Calculated properties

trigonal CaMn2P2 (space group P-3m1, No. 164), spin-polarized, FM | AM05 | net magnetic moment μ 0.65 Bohr magnetons per atom